Calculations on Ag$_{2}$Au$_{2}$AsP$_{3}$O$_{8}$ (Pm) with r²SCAN+D3(BJ) yield a mixing energy relative to AgAuP$_{2}$O$_{4}$ and AgAuAs$_{2}$O$_{4}$ in the Pm structure of 15.92 meV per atom.
Calculations on Ag$_{2}$Au$_{2}$As$_{3}$PO$_{8}$ (Pm) with optB88-vdW (remark: doubtful: it includes the strain energy of another functional's geometry) yield a mixing energy relative to AgAuP$_{2}$O$_{4}$ and AgAuAs$_{2}$O$_{4}$ in the Pm structure of 3.633 meV per atom.